Computed values

According to HSE06-D3(BJ)//r²SCAN+rVV10, the reaction O-WCl5* + NH3 → O-WCl4(NH2)* + HCl (co-reactant's ligand exchange; following O-H* + WCl6 → O-WCl5* + HCl; the grafted W is bonded to one O of the surface) on OH-terminated α-cristobalite SiO2(101) with 4.9 OH nm⁻² as single silanols (simulation box cross-sectional area: 1.63 nm2) has a calculated band gap of the thin slab before the reaction step (surface states included) of 3.14 eV, an ε_HOMO of the starting slab relative to the vacuum level of -8.95 eV, a slab LUMO energy relative to vacuum before the reaction step of -5.81 eV, a calculated thin-slab Eg including surface states after reaction and desorption of any gaseous byproduct of 3.37 eV, an E_HOMO − E_vac of the slab after the reaction step with any gaseous product removed of -8.35 eV and a lowest unoccupied orbital energy of the slab on the vacuum scale after the step, once any gaseous product has left of -4.98 eV. At the HSE06-D3(BJ)//r²SCAN+rVV10 level, the etch step (*N)SiF3 + HF(g) + HF(g) → *NH + HF(g) + SiF4(g) (HF breaking the last Si-N back bond, with a second HF as the proton's relay; once the site has reacted with 2 HF) on a-Si3N4 with 4.3 NH2/nm² and 4.3 NH/nm² (Si site, reactant r(Si-F) = 1.57, 1.58, 1.59 Å and r(Si-N) = 1.68 Å, rupture of the 1.68 Å bond, A_cell = 1.16 nm²) (remark: its edge-sharing tetrahedra may be unusually reactive; one patch of a glass that a learned potential made; one site of one small amorphous model; the reference surface relaxed to a lower form; the surface is metastable, as it has a lower form) shows a calculated band gap Eg of the thin slab after reaction (surface states included, any gas-phase product removed) of 4.49 eV, a vacuum-referenced energy of the slab's highest occupied state after reaction and desorption of any volatile product of -5.34 eV and a lowest unoccupied orbital energy ε_LUMO of the slab relative to E_vac (post-step, any volatile product removed) of -0.84 eV. According to HSE06-D3(BJ)//r²SCAN+rVV10, the etch step (*Ge)SiH(OH)2 → *GeH + Si(OH)2(g) (Si(OH)2 leaving) on Ge(111), with one H on each top Ge atom (1.25 nm² cell) (remark: its k-points omit Γ, so the gap may be too wide) has a calculated initial thin-slab band gap including surface states of 1.82 eV, a position of the slab's highest filled level prior to reaction, with the vacuum level set to zero of -5.21 eV, a lowest unoccupied level of the slab relative to the vacuum level before reaction of -3.40 eV, a calculated band gap Eg of the thin slab after reaction (surface states included, any gas-phase product removed) of 1.82 eV, a vacuum-referenced energy of the slab's highest occupied state after reaction and desorption of any volatile product of -4.86 eV and a lowest unoccupied orbital energy ε_LUMO of the slab relative to E_vac (post-step, any volatile product removed) of -3.04 eV. At the r²SCAN+rVV10 level, the reaction O-Sn(OMe)3* + H2O → O-Sn(OH)(OMe)2* + MeOH (co-reactant's ligand exchange; following O-H* + Sn(OMe)4 → O-Sn(OMe)3* + MeOH; the grafted Sn is bonded to one O and one OH of the surface) on hydroxylated rutile SnO2(110), with 4.7 terminal OH and 4.7 bridging OH per nm² (simulation box cross-sectional area: 1.29 nm2) (remark: sensitive to the slab's thickness; the starting surface has a lower form) shows a calculated band gap of the thin slab before the reaction step (surface states included) of 1.19 eV, a calculated thin-slab band gap with surface states for the activated complex of 1.10 eV and a calculated thin-slab Eg including surface states after reaction and desorption of any gaseous byproduct of 1.09 eV. According to HSE06-D3(BJ)//r²SCAN+rVV10, the reaction OH* + NH3 → NH2* + H2O (surface group's replacement) on amorphous InGaZnO4 with 6.9 OH per nm² (1.16 nm² cell) (remark: one patch of a glass that a learned potential made) has a calculated band gap of the thin slab before the reaction step (surface states included) of 3.01 eV, an ε_HOMO of the starting slab relative to the vacuum level of -6.69 eV, a slab LUMO energy relative to vacuum before the reaction step of -3.68 eV, a calculated thin-slab Eg including surface states after reaction and desorption of any gaseous byproduct of 3.00 eV, an E_HOMO − E_vac of the slab after the reaction step with any gaseous product removed of -6.38 eV and a lowest unoccupied orbital energy of the slab on the vacuum scale after the step, once any gaseous product has left of -3.38 eV.